Computed values

[binary-encounter-Bethe (BEB) theory on G0W0 levels//ωB97X-D3(BJ)] gaseous GeOBr2, name: dibromooxogermanium (remark: not checked against measurements): electron-impact ionisation rate coefficient for Maxwellian electrons at kT = 2 eV = 2.6e-16 m³/s, electron-impact ionisation rate coefficient for Maxwellian electrons at kT = 3 eV = 2.5e-15 m³/s, electron-impact ionisation rate coefficient for Maxwellian electrons at kT = 5 eV = 1.7e-14 m³/s, electron-impact ionisation rate coefficient for Maxwellian electrons at kT = 10 eV = 9.1e-14 m³/s
[binary-encounter-Bethe (BEB) theory on G0W0 levels//ωB97X-D3(BJ)] gaseous Co(CO)2(NO)(N2), name: dicarbonyl(dinitrogen)(nitrosyl)cobalt (remark: not checked against measurements; spin-contaminated): electron-impact ionisation rate coefficient for Maxwellian electrons at kT = 2 eV = 4.7e-16 m³/s, electron-impact ionisation rate coefficient for Maxwellian electrons at kT = 3 eV = 3e-15 m³/s, electron-impact ionisation rate coefficient for Maxwellian electrons at kT = 5 eV = 1.7e-14 m³/s, electron-impact ionisation rate coefficient for Maxwellian electrons at kT = 10 eV = 9.1e-14 m³/s
[binary-encounter-Bethe (BEB) theory on G0W0 levels//ωB97X-D3(BJ)] gaseous SeCl(NEtMe), name: chloro(ethylmethylamido)selenium (remark: not checked against measurements): electron-impact ionisation rate coefficient for Maxwellian electrons at kT = 2 eV = 6.4e-16 m³/s, electron-impact ionisation rate coefficient for Maxwellian electrons at kT = 3 eV = 4.7e-15 m³/s, electron-impact ionisation rate coefficient for Maxwellian electrons at kT = 5 eV = 2.9e-14 m³/s, electron-impact ionisation rate coefficient for Maxwellian electrons at kT = 10 eV = 1.4e-13 m³/s
[binary-encounter-Bethe (BEB) theory on Hartree-Fock orbitals with an ωB97M-V threshold] gaseous Si(OMe)3(acac), name: (acetylacetonato)trimethoxysilane (remark: not checked against measurements): electron-impact ionisation rate coefficient for Maxwellian electrons at kT = 2 eV = 4.2e-16 m³/s, electron-impact ionisation rate coefficient for Maxwellian electrons at kT = 3 eV = 3.7e-15 m³/s, electron-impact ionisation rate coefficient for Maxwellian electrons at kT = 5 eV = 2.8e-14 m³/s, electron-impact ionisation rate coefficient for Maxwellian electrons at kT = 10 eV = 1.6e-13 m³/s
[binary-encounter-Bethe (BEB) theory on G0W0 levels//ωB97X-D3(BJ)] gaseous SiF3(Me-amd), name: (N,N'-dimethylacetamidinato)trifluorosilane (remark: not checked against measurements): electron-impact ionisation rate coefficient for Maxwellian electrons at kT = 2 eV = 2.6e-16 m³/s, electron-impact ionisation rate coefficient for Maxwellian electrons at kT = 3 eV = 2.3e-15 m³/s, electron-impact ionisation rate coefficient for Maxwellian electrons at kT = 5 eV = 1.8e-14 m³/s, electron-impact ionisation rate coefficient for Maxwellian electrons at kT = 10 eV = 1.1e-13 m³/s
[binary-encounter-Bethe (BEB) theory on G0W0 levels//ωB97X-D3(BJ)] gaseous SnCl3(NMe2), name: trichloro(dimethylamido)tin (remark: not checked against measurements): electron-impact ionisation rate coefficient for Maxwellian electrons at kT = 2 eV = 4.1e-16 m³/s, electron-impact ionisation rate coefficient for Maxwellian electrons at kT = 3 eV = 3.8e-15 m³/s, electron-impact ionisation rate coefficient for Maxwellian electrons at kT = 5 eV = 2.7e-14 m³/s, electron-impact ionisation rate coefficient for Maxwellian electrons at kT = 10 eV = 1.5e-13 m³/s
[binary-encounter-Bethe (BEB) theory on G0W0 levels//ωB97X-D3(BJ)] gaseous Hf(SiMe3)Cl3, name: trichloro(trimethylsilyl)hafnium (remark: not checked against measurements): electron-impact ionisation rate coefficient for Maxwellian electrons at kT = 2 eV = 7.1e-16 m³/s, electron-impact ionisation rate coefficient for Maxwellian electrons at kT = 3 eV = 5.9e-15 m³/s, electron-impact ionisation rate coefficient for Maxwellian electrons at kT = 5 eV = 3.9e-14 m³/s, electron-impact ionisation rate coefficient for Maxwellian electrons at kT = 10 eV = 2e-13 m³/s
[binary-encounter-Bethe (BEB) theory on G0W0 levels//ωB97X-D3(BJ)] gaseous NbCl4(NHMe), name: tetrachloro(methylamido)niobium (remark: not checked against measurements): electron-impact ionisation rate coefficient for Maxwellian electrons at kT = 2 eV = 4.7e-16 m³/s, electron-impact ionisation rate coefficient for Maxwellian electrons at kT = 3 eV = 4.5e-15 m³/s, electron-impact ionisation rate coefficient for Maxwellian electrons at kT = 5 eV = 3.2e-14 m³/s, electron-impact ionisation rate coefficient for Maxwellian electrons at kT = 10 eV = 1.7e-13 m³/s